First-principles data

When the reaction Hf(OtBu)4 → Hf(OtBu)3* + OtBu* (Hf(OtBu)4 = tetrakis(tert-butoxo)hafnium) at a full inhibitor layer of aniline (bound by aniline → C6H6N* + ½ H2; 1.9 per nm²), less one molecule per cell, on Ru(0001) (clean surface) (in-plane cell area 1.57 nm²) is calculated with r2SCAN+rVV10, the reacting Hf-O distance at the transition state is 3.03 Å and the reacting O-Ru distance at the transition state is 2.14 Å.

When the reaction 3 IrCl(CO)3(g) + 13/4 Si2H6(g) → Ir3Si5(s) + 3/2 SiCl2(g) + 9 CO(g) + 39/4 H2(g) is calculated with ωB97M-V with measured sublimation enthalpies and rev-vdW-DF2's formation energy of the solid (remark: this method missed its lab check), the reaction enthalpy at 298 K is -3.25 eV.

When the reaction 3 [AlH(CH3)2]2(g) + 1/2 [ScI3]2(g) → Al3Sc(s) + 3 AlI(g) + 3 H2(g) + 12 CH3(g) is calculated with r2SCAN+rVV10//rev-vdW-DF2 (remark: this method missed its lab check, putting depositions too far uphill), the electronic reaction energy is 27.53 eV, the reaction free energy with each gas at 1 bar (200 °C) is 16.73 eV, the reaction free energy with each gas at 1 bar (300 °C) is 14.77 eV and the reaction free energy with each gas at 1 bar (400 °C) is 12.82 eV.

We ran r2SCAN on an In atom (bonded to 6 O; 3.36 Å from the defect) at an O vacancy holding two H (charge +2; as one H on metal and a hydroxyl; the missing O was bonded to 2 In and 1 Zn; nearest metals Zn at 1.9 Å, In at 2.0 Å, In at 2.3 Å, In at 3.2 Å and In at 3.4 Å) in amorphous In-Zn oxide (In:Zn = 1:1) (remark: not checked against measurements; a learned potential made the glass; without the cell's charged background, about 0.2 eV higher per unit of positive charge; with the core hole its sign may differ) and found that its initial-state In 1s binding-energy shift (relative to its element's mean in the defect-free film) is -0.06 eV and its initial-state In 1s binding-energy shift (relative to the same atom without the defect) is -0.19 eV.

We ran RPBE on rescaled r2SCAN geometries on the substitutional-interstitial Mo-B pair (Mo on the Cu site) in copper in Fm-3m (periodic simulation cell of 108 sites) (remark: not checked against measurements; the lone B has another site of nearly the same energy) and found that its binding energy (of the most stable configuration found, positive if they attract) is 0.737 eV.

When PdYGe in Imm2 (r2SCAN-relaxed structure, a < c < b) is calculated with LAK, the ballistic conductance per area (across the (111) plane) is 0.375 ×10¹⁵ S/m².

We ran r2SCAN+rVV10 on the band of the rock of CH3 bonded to Al (the 3rd highest in wavenumber of 3 such; one mode per cell) at the reacting site after the step Si-H* + AlMe3 → Si-AlMe2* + CH4 on Si(100)-(2×1), with one H on each dimer atom (1.2 nm² cell) (remark: not checked against measurements; this method's intensities are noisy on Si and Ge, and weak ones by twofold or more; the product may have lower forms) and found that its infrared intensity (per cell, field normal to the surface) is 0.1 km/mol.

We ran rev-vdW-DF2 on the surface step CH3C(C)O* + O* → CH2C(C)O* + OH* on the (110) face of molybdenum (remark: this method missed its lab check) and found that its activation barrier from the separately adsorbed reactants is 1.49 eV.

When an H atom (of a hydroxyl; nearest O at 0.969 and 2.25 Å; its O has Ga at 2.01 Å (which has 5 O), Ga at 2.10 Å (5 O), Ga at 2.17 Å (5 O)) at an O vacancy holding two H (charge +2; as one H on metal and a hydroxyl; the missing O was bonded to 1 In and 2 Ga; nearest metals Ga at 2.0 Å, In at 2.0 Å, Ga at 2.5 Å, Zn at 3.5 Å and Ga at 3.5 Å) in amorphous InGaZnO_x (In/Ga/Zn molar ratio 2/3/1) is calculated with HSE06 on r2SCAN geometries (remark: such values missed their lab check, which had only other elements; a learned potential made the glass), the quadrupole coupling C_Q of ²H is 0.289 MHz and the field-gradient asymmetry η is 0.03.

We ran transition-state theory with Eckart tunneling on PW6B95-D3(BJ)//ωB97X-D3(BJ) on the gas-phase oxidative-addition pathway from Pt(CH2CHCH2)2 + Si2H6 to Pt(CH2CHCH2)2(SiH3)2 (remark: the same calculation in ωB97M-V missed its lab check on rates; may be far slower at low pressure) and found that its log10 of the rate constant in cm³ molecule⁻¹ s⁻¹ (100 °C, high-pressure limit) is -20.7, its log10 of the rate constant in cm³ molecule⁻¹ s⁻¹ (200 °C, high-pressure limit) is -19.4, its log10 of the rate constant in cm³ molecule⁻¹ s⁻¹ (300 °C, high-pressure limit) is -18.6 and its log10 of the rate constant in cm³ molecule⁻¹ s⁻¹ (400 °C, high-pressure limit) is -18.0.

When the reaction Hf(NMe2)4 → HfC8H24N4(H)* (in which the surface's O-H bond parts, with what it took from the surface in brackets; Hf(NMe2)4 = tetrakis(dimethylamido)hafnium) at a full inhibitor layer of butanethiol (bound by BuSH + OH* → C4H9S* + H2O; 3.3 per nm²) on amorphous HfO2 surface bearing 6.7 OH groups per nm² (in-plane cell area 1.19 nm²) is calculated with rev-vdW-DF2//r2SCAN+rVV10 (remark: not checked against measurements; one patch of a glass that a learned potential made), the reaction energy (from the separated reactants to the adsorbed products) is -1.42 eV.

We ran CCSD(T)//ωB97X-D3(BJ) on the gas-phase dissociative ionization e⁻ + Ga(acac) → Ga + acac⁺ (rearranged) + 2 e⁻ (acac: acetylacetonato) (remark: not checked against measurements) and found that its thermochemical threshold energy at 0 K is 12.70 eV.

When interstitial Ni at the ⟨a+c⟩ mixed TD in gallium mononitride in P63mc (b = 1/3⟨11-23⟩, line direction [0001], slip plane (1-100), lowest-energy core found, one defect every 10.4 Å along the line) is calculated with r2SCAN (remark: this method missed its lab check in Si; the core shifts or is rebuilt, so it depends on the defects' spacing; may not be converged with the cell's size), the binding energy to the dislocation (positive if they attract, charge +1) is 4.36 eV, the binding energy to the dislocation (positive if they attract, charge +2) is 4.24 eV and the binding energy to the dislocation (positive if they attract, charge 0) is 4.54 eV.

We ran PBE0-D3(BJ) on the gas-phase reaction Pb(OtBu)4 → Pb(OtBu)3 + OtBu (remark: not checked against measurements) and found that its bond dissociation enthalpy at 298 K is 181.0 kJ/mol and its reaction entropy at 298 K and 1 bar is 210 J/(mol K).

When tetragonal (P42/nmc) ZrO2 co-doped with 6.25 at.% Al and 6.25 at.% Ta (cation basis) (in-plane cell vectors of the polar phase's (001) plane scaled by +2% biaxial strain, own orientation of lowest energy, one special quasi-random Zr28Al2Ta2O64 cell) is calculated with LDA (remark: the same calculation in r2SCAN+rVV10 missed its lab check; the tetragonal cell is distorted, and is tetragonal only on average), the mean static permittivity (at fixed strain) is 29.5, the static permittivity normal to the film (at fixed strain, with its fourfold axis in the film's plane) is 33.6, the lowest principal static permittivity (at fixed strain) is 18.8, the middle principal static permittivity (at fixed strain) is 33.6 and the highest principal static permittivity (at fixed strain) is 36.0.

We ran r2SCAN on Zn on Al's site next to a vacancy of N in wurtzite AlN in P63mc (charge 0) (remark: the vacancy's electrons may be shared out unevenly) and found that its Bader charge of Al (mean over 2 atoms 2.4 Å from the defect's centre, the lower in value of 2 sorts there) is 1.94 e, its Bader charge of Al (one atom 2.4 Å from the defect's centre, the higher in value of 2 sorts there) is 2.08 e, its Bader charge of N (mean over 3 atoms 2.5 Å from the defect's centre) is -2.23 e, its Bader charge of N (one atom 2.9 Å from the defect's centre) is -2.41 e, its Bader charge of Al (one atom 2.9 Å from the defect's centre) is 2.41 e and its Bader charge of N (mean over 2 atoms 3.2 Å from the defect's centre) is -2.42 e.